Calculated properties

We ran ωB97M-V/SMD//B3LYP-D4 with no outer waters on [Pt(C$_2$O$_4$)(OH)(H$_2$O)]⁻(aq) (square planar, singlet, ligand bound by 2 carboxyl O; ligand, in any protonation state: oxalate) and found that its HOMO level is -8.909 eV, its LUMO energy (may be a diffuse state) is 0.713 eV, its continuum solvation free energy ΔG$_{solv}$ is -304.5 kJ/mol and its electric dipole moment with respect to the center of mass is 15.45 D. When an ordered monolayer of the amine C18H39N (R-NH2 → RNH2*, R = octadecyl) on clean Al(111) is calculated with BEEF-vdW on rev-vdW-DF2 geometries (remark: this kind of calculation missed its lab check), the SAM packing density with the lowest energy per adsorbate (3.63 vs 4.15 vs 4.84) is 3.63 molecules/nm².